Simulation summary

Sn-doped Si₃Ge (P-4m2, 2.08% of Ge sites substituted, 2.5×10²⁰ cm⁻³), ordered alloy, periodic array of neutral dopants, at the undoped r2SCAN lattice, no spin-orbit coupling
functional: r²SCAN
remark: not checked against measurements
band velocity relative to the undoped band's (corrected for the array's band folding, conduction band, at the level that one electron per dopant would reach): 1
spectral weight kept by the unfolded band (conduction band, at the level that one electron per dopant would reach): 100 %
share of the band on Sn (conduction band, at the level that one electron per dopant would reach): 1.0 %
share of the band on the replaced atom before doping (conduction band, at the level that one electron per dopant would reach): 0.9 %

GaAs (F-43m) with Ge on 1.56% of the As sites (3.4×10²⁰ cm⁻³), periodic array of neutral dopants, at the undoped r2SCAN lattice, no spin-orbit coupling
functional: TASK on r2SCAN geometries
remark: not checked against measurements
band velocity relative to the undoped band's (corrected for the array's band folding, at the Fermi surface): 0.96
spectral weight kept by the unfolded band (at the Fermi surface): 87 %
share of the band on Ge (at the Fermi surface): 5.7 %
share of the band on the replaced atom before doping (at the Fermi surface): 1.2 %

GaN in the P63mc structure containing 6.1×10²⁰ magnesium impurities per cubic centimeter on 1.39% of the gallium lattice positions, periodic array of neutral dopants, at the undoped r2SCAN lattice, no spin-orbit coupling
functional: r²SCAN
remark: not checked against measurements
band velocity relative to the undoped band's (corrected for the array's band folding, at the Fermi surface): 0.93
spectral weight kept by the unfolded band (at the Fermi surface): 78 %
share of the band on Mg (at the Fermi surface): 0.5 %
share of the band on the replaced atom before doping (at the Fermi surface): 0.3 %

In2O3 (Ia-3) with Zr on 6.25% of the In sites (1.9×10²¹ cm⁻³), periodic array of neutral dopants, site beside 6 O, at the undoped r2SCAN lattice, site symmetry 2, no spin-orbit coupling
functional: r²SCAN
remark: not checked against measurements; another form is close in energy, and other methods may prefer it
band velocity relative to the undoped band's (corrected for the array's band folding, at the Fermi surface): 0.95
spectral weight kept by the unfolded band (at the Fermi surface): 93 %
share of the band on Zr (at the Fermi surface): 2.1 %
share of the band on the replaced atom before doping (at the Fermi surface): 3.4 %

heavily indium-doped ZnO (P63mc, 2.78% of the zinc replaced, 1.2×10²¹ dopant atoms/cm³), periodic array of neutral dopants, at the undoped r2SCAN lattice, no spin-orbit coupling
functional: LAK on r2SCAN geometries
remark: not checked against measurements
band velocity relative to the undoped band's (corrected for the array's band folding, at the Fermi surface): 0.98
spectral weight kept by the unfolded band (at the Fermi surface): 92 %
share of the band on In (at the Fermi surface): 8.7 %
share of the band on the replaced atom before doping (at the Fermi surface): 1.2 %

heavily tantalum-doped ZnO (P63mc, 2.78% of the zinc replaced, 1.2×10²¹ dopant atoms/cm³), periodic array of neutral dopants, at the undoped r2SCAN lattice, site symmetry 3m, no spin-orbit coupling
functional: r²SCAN
remark: not checked against measurements; its carriers are neither clearly free nor bound
band velocity relative to the undoped band's (corrected for the array's band folding, conduction band, at the level that one electron per dopant would reach): 0.81
spectral weight kept by the unfolded band (conduction band, at the level that one electron per dopant would reach): 63 %
share of the band on Ta (conduction band, at the level that one electron per dopant would reach): 2.5 %
share of the band on the replaced atom before doping (conduction band, at the level that one electron per dopant would reach): 1.2 %

ZnO (P63mc) with Zr on 2.08% of the Zn sites (8.8×10²⁰ cm⁻³), periodic array of neutral dopants, at the undoped r2SCAN lattice, no spin-orbit coupling
functional: r²SCAN
remark: not checked against measurements
band velocity relative to the undoped band's (corrected for the array's band folding, at the Fermi surface): 0.99
spectral weight kept by the unfolded band (at the Fermi surface): 97 %
share of the band on Zr (at the Fermi surface): 0.9 %
share of the band on the replaced atom before doping (at the Fermi surface): 0.9 %

3C-SiC (F-43m) with Al on 3.12% of the Si sites (1.5×10²¹ cm⁻³), periodic array of neutral dopants, at the undoped r2SCAN lattice, no spin-orbit coupling
functional: LAK on r2SCAN geometries
remark: not checked against measurements
band velocity relative to the undoped band's (corrected for the array's band folding, at the Fermi surface): 0.94
spectral weight kept by the unfolded band (at the Fermi surface): 86 %
share of the band on Al (at the Fermi surface): 2.9 %
share of the band on the replaced atom before doping (at the Fermi surface): 0.9 %

ZnO (P63mc) with Nb on 6.25% of the Zn sites (2.6×10²¹ cm⁻³), periodic array of neutral dopants, at the undoped r2SCAN lattice, no spin-orbit coupling
functional: HSE06 on r2SCAN geometries
remark: not checked against measurements
band velocity relative to the undoped band's (corrected for the array's band folding, at the Fermi surface): 1.01
spectral weight kept by the unfolded band (at the Fermi surface): 93 %
share of the band on Nb (at the Fermi surface): 3.3 %
share of the band on the replaced atom before doping (at the Fermi surface): 2.7 %

hexagonal 2H-WS₂ (P63/mmc) with S sites 2.08% occupied by N (7.7×10²⁰ dopants/cm³), bulk layered crystal, periodic array of neutral dopants, at the undoped r2SCAN+rVV10 lattice, no spin-orbit coupling
functional: r2SCAN on r2SCAN+rVV10 geometries
remark: not checked against measurements; the mass is rough, as the band is strongly mixed
band velocity relative to the undoped band's (corrected for the array's band folding, at the Fermi surface): 0.88

hexagonal 2H-WS₂ (P63/mmc) with W sites 3.12% occupied by Ta (5.7×10²⁰ dopants/cm³), bulk layered crystal, periodic array of neutral dopants, at the undoped r2SCAN+rVV10 lattice, no spin-orbit coupling
functional: LAK on r2SCAN+rVV10 geometries
remark: not checked against measurements
band velocity relative to the undoped band's (corrected for the array's band folding, at the Fermi surface): 0.98
spectral weight kept by the unfolded band (at the Fermi surface): 84 %
share of the band on Ta (at the Fermi surface): 5.3 %
share of the band on the replaced atom before doping (at the Fermi surface): 2.1 %

3C-SiC:As (F-43m, [As] = 1.8×10²¹ cm⁻³, 3.7% of C sites), periodic array of neutral dopants, at the undoped r2SCAN lattice, no spin-orbit coupling
functional: LAK on r2SCAN geometries
remark: not checked against measurements
band velocity relative to the undoped band's (corrected for the array's band folding, at the Fermi surface): 1.01
spectral weight kept by the unfolded band (at the Fermi surface): 88 %
share of the band on As (at the Fermi surface): 3.2 %
share of the band on the replaced atom before doping (at the Fermi surface): 1.1 %

heavily indium-doped ZnO (P63mc, 6.25% of the zinc replaced, 2.6×10²¹ dopant atoms/cm³), periodic array of neutral dopants, at the undoped r2SCAN lattice, no spin-orbit coupling
functional: TASK on r2SCAN geometries
remark: not checked against measurements
band velocity relative to the undoped band's (corrected for the array's band folding, at the Fermi surface): 0.96
spectral weight kept by the unfolded band (at the Fermi surface): 85 %
share of the band on In (at the Fermi surface): 15 %
share of the band on the replaced atom before doping (at the Fermi surface): 2.7 %

ZnO (P63mc) with Sr on 2.78% of the Zn sites (1.2×10²¹ cm⁻³), periodic array of neutral dopants, at the undoped r2SCAN lattice, no spin-orbit coupling
functional: TASK on r2SCAN geometries
remark: not checked against measurements
band velocity relative to the undoped band's (corrected for the array's band folding, conduction band, at the level that one electron per dopant would reach): 1
spectral weight kept by the unfolded band (conduction band, at the level that one electron per dopant would reach): 94 %
share of the band on Sr (conduction band, at the level that one electron per dopant would reach): 0.4 %
share of the band on the replaced atom before doping (conduction band, at the level that one electron per dopant would reach): 1.2 %

Se-doped InP (F-43m, 6.1×10²⁰ cm⁻³, 3.12% of P sites substituted), periodic array of neutral dopants, at the undoped r2SCAN+rVV10 lattice, no spin-orbit coupling
functional: TASK on r2SCAN geometries
remark: not checked against measurements
band velocity relative to the undoped band's (corrected for the array's band folding, at the Fermi surface): 0.99
spectral weight kept by the unfolded band (at the Fermi surface): 98 %
share of the band on Se (at the Fermi surface): 1.8 %
share of the band on the replaced atom before doping (at the Fermi surface): 1.4 %

Y-doped InAs (F-43m, 6.25% of In sites substituted, 1.1×10²¹ cm⁻³), periodic array of neutral dopants, at the undoped r2SCAN+rVV10 lattice, no spin-orbit coupling
functional: r²SCAN
remark: not checked against measurements
band velocity relative to the undoped band's (corrected for the array's band folding, conduction band, at the level that one electron per dopant would reach): 1.02
spectral weight kept by the unfolded band (conduction band, at the level that one electron per dopant would reach): 84 %
share of the band on Y (conduction band, at the level that one electron per dopant would reach): 4.3 %
share of the band on the replaced atom before doping (conduction band, at the level that one electron per dopant would reach): 3.4 %